Within DFT (PBEsol), CaTaO₃ (P4/mbm) is found to have an average DOS within approximately ±0.4 eV of the Fermi level of 0.254 states/eV per atom, a VRH shear modulus G of 78.89 GPa, a VRH Young's modulus of 206.8 GPa, an elastic stiffness coefficient c11 of 240.5 GPa, an elastic stiffness coefficient c12 of 140.0 GPa and an elastic stiffness coefficient c13 of 113.9 GPa.

Within DFT (r2SCAN), Cs₂RbInI₄ (P2/m) is found to have a lowest optical-branch frequency at the BZ center (negative for an imaginary mode) of 11.78 cm-1, an average high-frequency dielectric constant of 3.193 and a directionally averaged long-wavelength refractive index of 1.787.

Within PET-OMat-S (machine-learned potential), Sc₂Co (I4/mcm) is found to have a lowest optical-branch frequency at the BZ center (negative for an imaginary mode) of 88.63 cm-1.

LuSc₃S₄F₄ (I4mm) (biaxial ε_∥ = +2.25%, (110) plane) was studied in hybrid DFT (HSE06), where its calculated minimum vertical band gap equals 1.589 eV, its ΔE vs. the undeformed cell equals 7.020 meV/atom and its average in-plane normal stress (+ tensile, − compressive) equals 3.214 GPa.

Within HSE12, magnesium nitride (P6₃/mmc) ((0001) plane strained biaxially by -2.25%, remaining dimensions unchanged) (remark: without LO-TO splitting) is found to have a top zone-centre optical mode of 714 cm-1.

Sc₂Ti₂SiGe (Imma) was studied in DFT-LDA, where its average DOS within approximately ±0.4 eV of the Fermi level equals 0.933 states/eV per atom.

Na₂Au₂Ba₂Te₃Se (P1) was studied in DFT (PBEsol), where its B_0 equals 25 GPa.

RbNaHgF₆ (P312) was studied in DFT (PBEsol) (remark: doubtful: two programs disagree under PBEsol), where its elastic stiffness coefficient c11 equals 15.88 GPa and its elastic stiffness coefficient c12 equals 36.07 GPa.

manganese hexafluorotitanate (P1̄) was studied in HSE06+BSE, where its lowest direct exciton binding energy equals 1.455 eV and its spectral position of the lowest-energy bright exciton equals 2.115 eV.

Within HISS, RuCo₂Ni₂ (R3̄m) (biaxial ε_∥ = +0.8%, (0001) plane) (remark: doubtful) is found to have a ΔE vs. the undeformed cell of 1.405 meV/atom and an average in-plane normal stress (+ tensile, − compressive) of 2.180 GPa.

Within DFT (r2SCAN), NaLi₂TlI₄ (Cmmm) is found to have a formation enthalpy of -1.30 eV/atom.

Within DFT (r2SCAN), LiYS₂ (I4₁/amd) (biaxial ε_∥ = -0.8%, (001) plane) is found to have a ΔE vs. the undeformed cell of 1.443 meV/atom and an average in-plane normal stress (+ tensile, − compressive) of -1.425 GPa.